Computed values

When Zr4Co4NiPd [Pmmm, orthorhombic] (1 + 1 superlattice) is calculated with r2SCAN meta-GGA, the crystallographic density Dx is 8.248 g/cm^3, the mean nearest-neighbour distance is 2.412 Å, the length of lattice vector a is 4.072 Å, the b-axis length is 5.135 Å, the lattice constant c is 7.374 Å and the mean nearest-neighbour (NN) distance of nickel for a coordination number of 4 is 2.495 Å.
We ran r2SCAN meta-GGA on AgAu [Pm-3m, cubic] (1 + 1 superlattice) and found that its crystallographic density Dx is 14.37 g/cm^3, its mean nearest-neighbour distance is 2.839 Å, its length of lattice vector a is 3.278 Å, its mean nearest-neighbour (NN) distance of gold for a coordination number of 8 is 2.839 Å and its mean nearest-neighbour (NN) distance of silver for a coordination number of 8 is 2.839 Å.
We ran r2SCAN meta-GGA on TiTaRe2Mo2 [Pm, monoclinic] (2 + 2 superlattice) and found that its crystallographic density Dx is 13.27 g/cm^3, its mean nearest-neighbour distance is 2.732 Å, its length of lattice vector a is 5.202 Å, its b-axis length is 5.193 Å, its lattice constant c is 7.350 Å and its conventional unit-cell parameter β is 90.03 degrees.
We ran r2SCAN meta-GGA on ZrTaNbN [P4mm, tetragonal] (1 + 1 superlattice) and found that its crystallographic density Dx is 10.21 g/cm^3, its mean nearest-neighbour distance is 2.315 Å, its length of lattice vector a is 3.319 Å, its lattice constant c is 11.19 Å, its mean nearest-neighbor distance dNN(Ta) is 2.466 Å and its mean nearest-neighbor distance dNN(Nb) is 2.460 Å.
When TaSeS [R3m] (1 + 1 superlattice) is calculated with r²SCAN+D3(BJ), the crystallographic density Dx is 7.816 g/cm^3, the mean nearest-neighbour distance is 2.508 Å, the length of lattice vector a is 3.385 Å, the lattice constant c is 18.75 Å, the mean nearest-neighbour (NN) distance of selenium for a coordination number of 3 is 2.596 Å and the mean nearest-neighbour (NN) distance of sulfur for a coordination number of 3 is 2.463 Å.
We ran HSE06 hybrid DFT on PbSnTeSe [Pc, monoclinic] (2 + 2 superlattice) and found that its crystallographic density Dx is 6.841 g/cm^3, its mean nearest-neighbour distance is 2.916 Å, its length of lattice vector a is 8.363 Å, its b-axis length is 8.648 Å, its lattice constant c is 7.484 Å and its conventional unit-cell parameter β is 107.2 degrees.
We ran r2SCAN meta-GGA on Cd2Ti4SiC [P2/m, monoclinic] (1 + 1 superlattice) and found that its crystallographic density Dx is 5.537 g/cm^3, its mean nearest-neighbour distance is 2.378 Å, its length of lattice vector a is 5.984 Å, its b-axis length is 3.170 Å, its lattice constant c is 7.367 Å and its conventional unit-cell parameter β is 101.7 degrees.
When KNaCu2Se2 [P-3m1, trigonal] is calculated with GGA-PBEsol, the crystallographic density Dx is 4.447 g/cm^3, the mean nearest-neighbour distance is 2.657 Å, the length of lattice vector a is 4.100 Å, the lattice constant c is 8.903 Å and the mean nearest-neighbour (NN) distance of selenium for a coordination number of 3 is 2.368 Å.
When Hf4ZrTiN2 [Cmmm, orthorhombic] (1 + 1 superlattice) is calculated with r2SCAN meta-GGA, the crystallographic density Dx is 10.72 g/cm^3, the mean nearest-neighbour distance is 2.205 Å, the length of lattice vector a is 4.756 Å, the b-axis length is 9.081 Å, the lattice constant c is 6.318 Å and the mean nearest-neighbour (NN) distance of zirconium for a coordination number of 2 is 2.378 Å.
When ScCuSi (Pnma) is measured, the density is 4.81 g/cm³ (TiNiSi type, X-ray density, X-ray diffraction). When ScCuSi [Pnma, orthorhombic] is calculated with r2SCAN meta-GGA, the crystallographic density Dx is 4.848 g/cm^3, the mean nearest-neighbour distance is 2.521 Å, the length of lattice vector a is 6.562 Å, the b-axis length is 3.976 Å, the lattice constant c is 7.173 Å and the mean nearest-neighbour (NN) distance of scandium for a coordination number of 16 is 3.041 Å.
We ran r2SCAN meta-GGA on Th2CuAgAsPO2 [Pm, monoclinic] (2 + 2 superlattice) and found that its crystallographic density Dx is 9.408 g/cm^3, its mean nearest-neighbour distance is 2.461 Å, its length of lattice vector a is 7.938 Å, its b-axis length is 3.964 Å, its lattice constant c is 8.676 Å and its conventional unit-cell parameter β is 90.01 degrees.
We ran r2SCAN meta-GGA on PdRu [P-6m2] (3 + 3 superlattice) and found that its crystallographic density Dx is 12.13 g/cm^3, its mean nearest-neighbour distance is 2.660 Å, its length of lattice vector a is 2.726 Å, its lattice constant c is 13.25 Å, its mean nearest-neighbour (NN) distance of ruthenium for a coordination number of 12 is 2.683 Å and its mean nearest-neighbour (NN) distance of palladium for a coordination number of 12 is 2.755 Å.